According to DFT (PBEsol), a single Mo adatom on one layer of pseudomorphic Ru on W(110) (remark: the clean slab's structure differs between functionals; the added element's arrangement is assumed) has a shortest distance to an Ru atom at the transition state of the lowest-barrier hop of 2.35 angstrom, a zTS − z_top(clean) for the lowest-barrier hop of 1.07 angstrom, a Bader partial charge at the lowest-barrier hop's transition state of 0.42 e and an abs(ms) of the adatom from Hirshfeld partitioning, saddle point of the lowest-barrier hop of 0.00 Bohr magnetons.
According to PBE0-D3(BJ) on r²SCAN+rVV10 geometries, the reaction Si-O + NH3 → Si-NH2 + H-O of one molecule with one Si-O bond in densified amorphous SiO2 (at one 1.62 Å bond picked as typical, with the attacked Si bonded to 4 O, and the leaving O to 2 Si at an angle of 125° to the bond) (remark: the glass is a bond-switching model; a higher saddle may lie on the way) has a computed transition-state band gap at Γ of 7.18 eV.
At the BEEF-vdW + harmonic transition-state theory on rescaled rev-vdW-DF2 geometries and vibrations level, inward diffusion of F at the Al-terminated Al3Ti(110) surface (the most weakly bound atom of an adsorbed layer of 5.7 F atoms/nm² (4 per cell), with the others left on the surface, from its most stable site on the surface to that up to 2.15 Å deep) (remark: not checked against measurements; a lower route may have been missed) shows a log₁₀[k(200 °C)/s⁻¹] of -18.8, a log₁₀[k(300 °C)/s⁻¹] of -13.3 and a log₁₀[k(400 °C)/s⁻¹] of -9.4.
According to DFT (PBEsol), a 2-atom Au cluster on Si(111), with one CH3 on each top Si atom (lowest form found, unreacted with the surface) (remark: the same calculation in r2SCAN+rVV10 missed its lab check; may include a change of the surface itself; an atom lies within the surface; includes the cost of raising sunken adatoms to the surface; the intact adatom is only metastable) has an Eb = [n E_adatom/slab − E_cluster/slab − (n − 1) E_slab]/n of 0.47 eV and an energy to remove one atom from the cluster as an isolated adatom of 0.95 eV.
At the transition-state theory with Eckart tunneling on PBE0-D3(BJ)//ωB97X-D3(BJ) level, the reaction of Hf(CH3O)3(OH) with H2O to form Hf(CH3O)2(OH)2 and CH3OH in the gas phase (remark: the same calculation in ωB97M-V missed its lab check on rates; overstated, as the saddle lies below the reactants) shows a log10 of the bimolecular rate constant in cm³/(molecule·s) at 100 °C (high-pressure limit) of -12.2, a log10 of the bimolecular rate constant in cm³/(molecule·s) at 200 °C (high-pressure limit) of -12.5, a log10 of the bimolecular rate constant in cm³/(molecule·s) at 300 °C (high-pressure limit) of -12.7 and a log10 of the bimolecular rate constant in cm³/(molecule·s) at 400 °C (high-pressure limit) of -12.7.
According to HSE06 hybrid DFT, the fluorine–hydrogen complex (F_O–H_i) in θ-aluminum oxide (charge +1, spin 1/2, on the O site with 3 Al at a mean 1.83 Å, about C1 symmetry, nucleus: F with 3 Al at 1.86 to 2.13 Å, part of the defect, 2.19 Å from the atom with the most spin) (remark: this charge is never the stable one; in a test radical the isotropic part was over 25% off the all-electron value) has a ¹⁹F principal hyperfine coupling constant (smallest in magnitude) of 307 MHz, an intermediate-magnitude principal value of the ¹⁹F hyperfine tensor of 308 MHz, a largest-magnitude ¹⁹F HFC tensor principal component of 448 MHz and an AFC^core(¹⁹F) of -24.2 MHz.
At the TASK on r²SCAN geometries level, CdTe (F-43m) with As replacing 3.12% of the Te atoms (4.5×10²⁰ cm⁻³) (periodic array of neutral dopants, at the undoped r2SCAN+rVV10 lattice, no spin-orbit coupling) (remark: the same calculation in HSE06 missed its lab check) shows a computed Δ(EC − EV) on doping for the host-like band edges of -0.066 eV.
According to RPBE//r²SCAN+rVV10, the reaction O-AlMe2* + H2O → O-AlMe(OH)* + CH4 (co-reactant's ligand exchange; following O-H* + AlMe3 → O-AlMe2* + CH4; the grafted Al is bonded to one O and one OH of the surface) on hydroxylated hexagonal La2O3(0001), with 10.0 OH per nm² (1.20 nm² cell) (remark: not checked against measurements) has a pre-reaction adsorption energy, negative when bound of -0.38 eV, a reaction energy from separated reactants to separated products of -1.59 eV, a reaction energy for the lowest-energy site found, between separated reactants and separated products of -1.84 eV, a pre-desorption reaction energy, from separated reactants to adsorbed products of -1.49 eV and a ΔE_des of the gaseous product of -0.10 eV.